When GaP (F-43m) is measured, the shear modulus is 56.5 GPa, the Young's modulus is 139 GPa (polycrystal, 298 K), the C11 is 140.5 GPa (cubic), the C12 is 62.5 GPa (cubic, single crystal), the C44 is 71.6 GPa (cubic, single crystal, 298 K) and the Poisson's ratio is 0.305 (298 K).
Q: What does PET-MAD-S 1.6+D3(BJ) (machine-learned potential) give for zinc-blende GaP [F-43m]?
A: The arithmetic mean of the Voigt and Reuss shear moduli is 50.47 GPa, the Hill-averaged Young's modulus is 125.4 GPa, the elastic stiffness constant C11 is 126.5 GPa, the elastic stiffness constant C12 is 58.49 GPa, the elastic stiffness constant C44 is 65.79 GPa and the isotropic Poisson ratio (VRH) is 0.242.

Q: What does EAM (force field) give for Fe4Pt4NiPd3 [P1]?
A: The arithmetic mean of the Voigt and Reuss shear moduli is 59.93 GPa, the Hill-averaged Young's modulus is 164.2 GPa, the largest normal-mode wavenumber at the simulation cell's Brillouin-zone center is 245.6 cm-1, the alloy formation enthalpy from the Cm parent compounds FePtNi and FePtPd is 21.50 meV per atom, the isotropic Poisson ratio (VRH) is 0.370 and the polycrystalline longitudinal sound velocity is 4.489 km s⁻¹.

Q: What does PET-MAD-S 1.6 (machine-learned potential) give for Mg2Zn2HF7 [Cm]?
A: The arithmetic mean of the Voigt and Reuss shear moduli is 42.78 GPa, the Hill-averaged Young's modulus is 111.1 GPa, the largest normal-mode wavenumber at the simulation cell's Brillouin-zone center is 1561 cm-1, the alloy formation enthalpy from the P-421m parent compounds MgZnF4 and MgZnH4 is -19.75 meV per atom, the isotropic Poisson ratio (VRH) is 0.299 and the polycrystalline longitudinal sound velocity is 6.134 km s⁻¹.

Q: What does MEAM (force field) give for MnFe2Co [P4mm]?
A: The arithmetic mean of the Voigt and Reuss shear moduli is 64.43 GPa, the Hill-averaged Young's modulus is 172.5 GPa, the elastic stiffness constant C11 is 207.5 GPa, the elastic stiffness constant C12 is 167.6 GPa, the elastic stiffness constant C13 is 152.3 GPa and the elastic stiffness constant C33 is 241.3 GPa.

Task: estimate the GGA-PBE result for Ga3Al2P2As3 [Imm2].
Answer: arithmetic mean of the Voigt and Reuss shear moduli 43.86 GPa, Hill-averaged Young's modulus 108.7 GPa, isotropic Poisson ratio (VRH) 0.238 and HV (empirical estimate) 6.623 GPa

Q: What does GGA-PBE give for Zr3TiO8 [C222]?
A: The arithmetic mean of the Voigt and Reuss shear moduli is 42.23 GPa, the Hill-averaged Young's modulus is 117.2 GPa, the alloy formation enthalpy from the I41/amd parent compounds TiO2 and ZrO2 is 18.77 meV per atom, the isotropic Poisson ratio (VRH) is 0.388, the polycrystalline longitudinal sound velocity is 7.159 km s⁻¹ and the isotropic aggregate VS is 3.065 km s⁻¹.

Task: estimate the GGA-PBE result for Sr6AlGaN6 [P-6].
Answer: arithmetic mean of the Voigt and Reuss shear moduli 35.75 GPa, Hill-averaged Young's modulus 89.11 GPa, largest normal-mode wavenumber at the simulation cell's Brillouin-zone center 659.2 cm-1, alloy formation enthalpy from the P63/m parent compounds Sr3GaN3 and Sr3AlN3 0.241 meV per atom, isotropic Poisson ratio (VRH) 0.246 and polycrystalline longitudinal sound velocity 4.972 km s⁻¹

Q: What does MACE-MPA-0 (machine-learned potential) give for PdNiGeSi [Pmm2]?
A: The arithmetic mean of the Voigt and Reuss shear moduli is 41.89 GPa, the Hill-averaged Young's modulus is 113.3 GPa, the elastic stiffness constant C11 is 144.7 GPa, the elastic stiffness constant C12 is 121.0 GPa, the elastic stiffness constant C13 is 93.88 GPa and the elastic stiffness constant C33 is 270.8 GPa.

Task: estimate the PET-OMAD-S (machine-learned potential) result for Zr3CN2 [P-3m1].
Answer: arithmetic mean of the Voigt and Reuss shear moduli 144.3 GPa, Hill-averaged Young's modulus 357.9 GPa, elastic stiffness constant C11 413.0 GPa, elastic stiffness constant C12 127.3 GPa, elastic stiffness constant C13 150.4 GPa and elastic stiffness constant C33 380.8 GPa

Task: estimate the PET-OMat-S+D3(BJ) (machine-learned potential) result for Bi4AsTe4Br [C2/m].
Answer: arithmetic mean of the Voigt and Reuss shear moduli 17.71 GPa and Hill-averaged Young's modulus 46.45 GPa

Measurements on InP (F-43m) find a shear modulus of 36.5 GPa (zincblende, isotropic polycrystal average), a Young's modulus of 93.8 GPa (zincblende, isotropic polycrystal average), a C11 of 102.2 GPa (single crystal, 298 K), a C12 of 57.6 GPa (cubic ZnS structure), a C44 of 46 GPa (single crystal, 298 K) and a longitudinal speed of sound of 5.13 km/s (zincblende, 300 K).
Q: What does GGA-PBE give for indium monophosphide?
A: The arithmetic mean of the Voigt and Reuss shear moduli is 31.35 GPa, the Hill-averaged Young's modulus is 80.04 GPa, the elastic stiffness constant C11 is 87.33 GPa, the elastic stiffness constant C12 is 45.98 GPa, the elastic stiffness constant C44 is 41.43 GPa and the polycrystalline longitudinal sound velocity is 4.710 km s⁻¹.

Q: What does MACE-MPA-0 (machine-learned potential) give for NiRhCuAl [Pmm2]?
A: The arithmetic mean of the Voigt and Reuss shear moduli is 58.58 GPa, the Hill-averaged Young's modulus is 156.9 GPa, the isotropic Poisson ratio (VRH) is 0.339, the polycrystalline longitudinal sound velocity is 5.398 km s⁻¹, the isotropic aggregate VS is 2.663 km s⁻¹ and the Debye characteristic temperature from elastic data is 381.8 K.

Q: What does PET-OMat-S (machine-learned potential) give for RuNiPtAl3 [C2/m]?
A: The arithmetic mean of the Voigt and Reuss shear moduli is 69.69 GPa, the Hill-averaged Young's modulus is 185.1 GPa, the largest normal-mode wavenumber at the simulation cell's Brillouin-zone center is 363.1 cm-1, the alloy formation enthalpy from the Cmmm parent compounds RuNi2Al3 and RuPt2Al3 is 5.569 meV per atom, the isotropic Poisson ratio (VRH) is 0.328 and the polycrystalline longitudinal sound velocity is 5.504 km s⁻¹.

Q: What does MACE-MPA-0+D3(BJ) (machine-learned potential) give for ZrSnGe4Si2O16 [Cm]?
A: The arithmetic mean of the Voigt and Reuss shear moduli is 126.7 GPa, the Hill-averaged Young's modulus is 318.8 GPa, the largest normal-mode wavenumber at the simulation cell's Brillouin-zone center is 849.1 cm-1, the alloy formation enthalpy from the Pm parent compounds SnGe2SiO8 and ZrGe2SiO8 is 7.113 meV per atom, the isotropic Poisson ratio (VRH) is 0.258 and the polycrystalline longitudinal sound velocity is 8.257 km s⁻¹.

Task: estimate the PET-OMat-S (machine-learned potential) result for Y3HoN4 [Pm-3m].
Answer: arithmetic mean of the Voigt and Reuss shear moduli 120.9 GPa, Hill-averaged Young's modulus 288.2 GPa, largest normal-mode wavenumber at the simulation cell's Brillouin-zone center 432.2 cm-1, alloy formation enthalpy from the Fm-3m parent compounds HoN and YN 0.383 meV per atom, isotropic Poisson ratio (VRH) 0.192 and polycrystalline longitudinal sound velocity 6.782 km s⁻¹

Q: What does MACE-MPA-0 (machine-learned potential) give for HfZrAs2 [P-6m2]?
A: The arithmetic mean of the Voigt and Reuss shear moduli is 72.36 GPa, the Hill-averaged Young's modulus is 179.1 GPa, the elastic stiffness constant C11 is 177.7 GPa, the elastic stiffness constant C12 is 52.83 GPa, the elastic stiffness constant C13 is 95.02 GPa and the elastic stiffness constant C33 is 200.8 GPa.

Task: estimate the PET-OMAD-S+D3(BJ) (machine-learned potential) result for Hf2ZrS6 [C2/m].
Answer: arithmetic mean of the Voigt and Reuss shear moduli 32.91 GPa and Hill-averaged Young's modulus 80.85 GPa

Task: estimate the PET-OMAD-S (machine-learned potential) result for Cd3Hg3Se5Te [P3m1].
Answer: arithmetic mean of the Voigt and Reuss shear moduli 13.32 GPa, Hill-averaged Young's modulus 36.61 GPa, elastic stiffness constant C11 66.60 GPa, elastic stiffness constant C12 42.84 GPa, elastic stiffness constant C13 34.16 GPa and elastic stiffness constant C33 79.40 GPa

Q: What does PET-OMAD-S+D3(BJ) (machine-learned potential) give for Y2Sc4InGaN8 [Pm]?
A: The arithmetic mean of the Voigt and Reuss shear moduli is 116.3 GPa, the Hill-averaged Young's modulus is 291.2 GPa, the largest normal-mode wavenumber at the simulation cell's Brillouin-zone center is 651.4 cm-1, the alloy formation enthalpy from the R3m parent compounds YSc2InN4 and YSc2GaN4 is 8.743 meV per atom, the isotropic Poisson ratio (VRH) is 0.252 and the polycrystalline longitudinal sound velocity is 7.737 km s⁻¹.

Q: What does GFN1-xTB (tight binding) give for InGa4P2As3 [R3m]?
A: The arithmetic mean of the Voigt and Reuss shear moduli is 28.88 GPa, the Hill-averaged Young's modulus is 75.11 GPa, the elastic stiffness constant C11 is 105.9 GPa, the elastic stiffness constant C12 is 42.12 GPa, the elastic stiffness constant C13 is 36.54 GPa and the elastic stiffness constant C33 is 122.1 GPa.

Task: estimate the PET-OMat-S (machine-learned potential) result for CoAu3 [Pm-3m] (remark: not the ground state).
Answer: arithmetic mean of the Voigt and Reuss shear moduli 20.49 GPa, Hill-averaged Young's modulus 58.48 GPa, enthalpy of mixing ΔH_mix with respect to pure Fm-3m gold and Fm-3m cobalt 202.0 meV per atom, isotropic Poisson ratio (VRH) 0.427, polycrystalline longitudinal sound velocity 3.136 km s⁻¹ and isotropic aggregate VS 1.121 km s⁻¹

Q: What does SevenNet-0 (machine-learned potential) give for Sr4AlTaO8 [C2/m]?
A: The arithmetic mean of the Voigt and Reuss shear moduli is 67.97 GPa and the Hill-averaged Young's modulus is 171.5 GPa.

Q: What does MACE-MPA-0 (machine-learned potential) give for ScInGe2O7 [C2] (remark: doubtful: the cell is unstable against strain in DFT)?
A: The arithmetic mean of the Voigt and Reuss shear moduli is 50.06 GPa and the Hill-averaged Young's modulus is 133.6 GPa.

Task: estimate the SevenNet-0 (machine-learned potential) result for CsKSe [F-43m].
Answer: arithmetic mean of the Voigt and Reuss shear moduli 4.05 GPa, Hill-averaged Young's modulus 11.06 GPa, elastic stiffness constant C11 23.33 GPa, elastic stiffness constant C12 8.85 GPa, elastic stiffness constant C44 2.69 GPa and isotropic Poisson ratio (VRH) 0.365

Task: estimate the PET-OMat-S (machine-learned potential) result for Sc4AlInN6 [C2].
Answer: arithmetic mean of the Voigt and Reuss shear moduli 124.4 GPa, Hill-averaged Young's modulus 307.6 GPa, largest normal-mode wavenumber at the simulation cell's Brillouin-zone center 631.0 cm-1 and alloy formation enthalpy from the C2/m parent compounds Sc2InN3 and Sc2AlN3 17.91 meV per atom

Task: estimate the PET-OMat-S (machine-learned potential) result for SnGe2CSi8 [Cm].
Answer: arithmetic mean of the Voigt and Reuss shear moduli 51.38 GPa, Hill-averaged Young's modulus 127.6 GPa, largest normal-mode wavenumber at the simulation cell's Brillouin-zone center 654.0 cm-1, isotropic Poisson ratio (VRH) 0.242, HV (empirical estimate) 7.758 GPa and polycrystalline longitudinal sound velocity 6.599 km s⁻¹

Task: estimate the MACE-MPA-0 (machine-learned potential) result for Na2Ga2Si3GeO12 [P1].
Answer: arithmetic mean of the Voigt and Reuss shear moduli 58.96 GPa, Hill-averaged Young's modulus 149.3 GPa, largest normal-mode wavenumber at the simulation cell's Brillouin-zone center 1001 cm-1, alloy formation enthalpy from the C2/c parent compounds NaGaSi2O6 and NaGaGe2O6 3.119 meV per atom, isotropic Poisson ratio (VRH) 0.266 and polycrystalline longitudinal sound velocity 6.830 km s⁻¹

Task: estimate the PET-OMAD-S+D3(BJ) (machine-learned potential) result for Bi4Sb4SeS5Te6 [Pm].
Answer: arithmetic mean of the Voigt and Reuss shear moduli 22.24 GPa, Hill-averaged Young's modulus 57.77 GPa, largest normal-mode wavenumber at the simulation cell's Brillouin-zone center 248.6 cm-1, alloy formation enthalpy from the R3m parent compounds Bi2Sb2S3Te3 and Bi2Sb2Se3Te3 2.464 meV per atom and isotropic Poisson ratio (VRH) 0.299

Q: What does PET-OMat-S (machine-learned potential) give for Si4Ge3C [P-43m]?
A: The arithmetic mean of the Voigt and Reuss shear moduli is 50.49 GPa, the Hill-averaged Young's modulus is 127.8 GPa, the alloy formation enthalpy from the F-43m parent compounds SiGe and SiC is 251.9 meV per atom, the isotropic Poisson ratio (VRH) is 0.266, the HV (empirical estimate) is 7.625 GPa and the polycrystalline longitudinal sound velocity is 6.412 km s⁻¹.

Q: What does SevenNet-l3i5 (machine-learned potential) give for Cd4HgZnSe3Te3 [Cm]?
A: The arithmetic mean of the Voigt and Reuss shear moduli is 12.39 GPa, the Hill-averaged Young's modulus is 33.56 GPa, the largest normal-mode wavenumber at the simulation cell's Brillouin-zone center is 180.2 cm-1, the alloy formation enthalpy from the Cm parent compounds Cd5ZnSe3Te3 and Hg5ZnSe3Te3 is 5.888 meV per atom, the isotropic Poisson ratio (VRH) is 0.354 and the polycrystalline longitudinal sound velocity is 3.087 km s⁻¹.

Q: What does GGA-PBEsol give for Sr4Te3Se [Pm-3m]?
A: The arithmetic mean of the Voigt and Reuss shear moduli is 23.15 GPa, the Hill-averaged Young's modulus is 57.59 GPa, the largest normal-mode wavenumber at the simulation cell's Brillouin-zone center is 140.7 cm-1, the alloy formation enthalpy from the Fm-3m parent compounds SrTe and SrSe is 28.02 meV per atom, the isotropic Poisson ratio (VRH) is 0.244 and the polycrystalline longitudinal sound velocity is 3.751 km s⁻¹.

Task: estimate the SevenNet-l3i5+D3(BJ) (machine-learned potential) result for Ba3Ta2O8 [R-3m].
Answer: arithmetic mean of the Voigt and Reuss shear moduli 24.69 GPa, Hill-averaged Young's modulus 66.36 GPa, elastic stiffness constant C11 90.66 GPa, elastic stiffness constant C12 40.92 GPa, elastic stiffness constant C13 61.24 GPa and elastic stiffness constant C33 176.2 GPa